Simulation summary

Compound & Space group & Functional & Rashba spin-orbit coupling parameter at the bottom of the conduction band in HSE06 [eV Å] & Single-axis share of the spin texture at the conduction band minimum in HSE06 [%] & Overall uniaxial spin fraction at the conduction band minimum in HSE06 [%] & Valley splitting at the valence band maximum (HSE06) [meV] & Offset of the smallest direct gap above the band gap from the HSE06 hybrid functional with spin-orbit interaction [eV] \\
\hline
Ga$_2$HTe$_2$Cl & Cm, #8 & HSE06 with spin-orbit coupling & 0.76 & 97 & 97 & 0.000 & 0.18 \\
K2Sn2BiAs & Pmn21 & HSE06 with spin-orbit coupling & 2.01 & 76 & 75 & 0.000 & 0.02 \\